| Formula | Symmetry | System | Method | Remark | Result |
|---|---|---|---|---|---|
| Ta2CoSi2 | Immm | - | HSE06 hybrid DFT | - | calculated E_gap 0.00 eV |
| rhombohedral Al2S3 | R-3, #148 | substitutional Ge impurity at the Al site (site 2 of 3), substituted fraction x = 1/16 | SevenNet-0 (machine-learned potential) | - | ΔE_sub 2.33 eV |
| monoclinic CaV2O5 | P21/m, #11 | substitutional Ba impurity at the Ca site, substituted fraction x = 1/4 | r2SCAN+D3(BJ) | - | ΔE_sub 0.47 eV |
| trigonal PdAg2F6 | P-31m, #162 | neutral F monovacancy, pure-element reservoirs, 27-atom supercell | SCAN | doubtful: it includes the strain energy of another functional's geometry | E_f 2.90 eV |
| trigonal CdHgTe2 | P3m1, #156 | substitutional Li impurity at the Hg site (site 2 of 2), substituted fraction x = 1/8 | PET-OMat-S+D3(BJ) (machine-learned potential) | - | ΔE_sub -1.17 eV |
| hexagonal Cu2Si(10-10) surface | P-62m, #189 | film thickness 9.9 Å | HSE06 hybrid DFT | doubtful: it includes the strain energy of another functional's geometry | specific surface energy 1.12 J/m² |
| Ti3FeRh2 | P4/mmm | (101) surface, 11.2 Å film | GGA-PBEsol | - | calculated E_gap 0.00 eV |
| tetragonal Ni2HfGe2 | I4/mmm, #139 | substitutional Cu impurity at the Ni site, 25% Cu substitution | EV93 | - | electronic density of states near the Fermi level (within about 0.4 eV) 0.474 states/eV per atom |
| tetragonal Sc5CN4 | I4/m, #87 | - | HSE12s | - | electronic density of states near the Fermi level (within about 0.4 eV) 0.227 states/eV per atom |
| tetragonal Ba2CuGa3Ge4 | P-4m2, #115 | - | GGA-PBEsol | - | heat of formation -0.41 eV per atom |
| trigonal LaGa2SiGe | P3m1, #156 | - | GGA-PBEsol | - | electronic density of states near the Fermi level (within about 0.4 eV) 0.363 states/eV per atom; excess enthalpy over a mechanical mixture of P-3m1 LaGa2Ge2 and P-3m1 LaGa2Si2 -0.473 meV per atom |
| monoclinic Co4SiGe3 | Cm, #8 | - | PET-OMat-S (machine-learned potential) | - | aggregate shear-wave velocity V_S 3.248 km/s; Debye temperature derived from elastic moduli 458.7 K |
| ZrTi2Sn2Se10 | - | neutral Sn vacancy in a sheet, 30-atom cell | r2SCAN meta-GGA | doubtful: the cell, or its vacuum, may be too small for this result | average outward breathing displacement of the defect's nearest neighbours 0.118 Å; maximum host-atom displacement 0.708 Å |
| Co5Ni2 | - | (001) film, about 11 Å thick ({210} on the underlying cubic axes), with Fe for the outermost Co | GGA-PBEsol | - | electronic density of states near the Fermi level (within about 0.2 eV) 1.024 states/eV per atom; spin polarization P close to the Fermi level -67.98 %; maximum atom-resolved spin moment 2.993 μB |
| monoclinic W3MoS7Se | Pm, #6 | neutral W interstitial, 24-site supercell | optB88-vdW | doubtful | net magnetic moment of the simulation cell (spin only) 0.129 μB; maximum atom-resolved spin moment 0.041 μB |
| tetragonal CuO | P42/mmc, #131 | substitutional Ge impurity at the O site, substituted fraction x = 1/16 | HSE06 hybrid DFT | - | ΔE_sub 1.53 eV |